First-principles data

| Crystal | lab value | Method | Formation energy [eV atom⁻¹] |
|---|---|---|---|
| pyrite-type SnO$_2$ | SnO2 (tetragonal, P42/mnm): formation enthalpy = -580.7 kJ/mol (298 K) | r2SCAN meta-GGA | -1.77 |